Calculations on an O atom (bonded to 2 In and 1 Zn; to 1 In and 2 Zn without the defect; 2.58 Å from the defect) at an O vacancy holding two H (charge 0; as two H on metals; the missing O was bonded to 2 Ga and 1 Zn; nearest metals Zn at 1.7 Å, Ga at 2.0 Å, Ga at 2.7 Å, Zn at 2.8 Å and Zn at 3.5 Å) in low-density a-InGaZnO₄ model with ρ = 5.24 g·cm⁻³ with LAK on r²SCAN geometries (remark: such values missed their lab check; a learned potential made the glass; includes a lasting rearrangement of the glass) yield a quadrupole coupling C_Q of ¹⁷O of 3.27 MHz.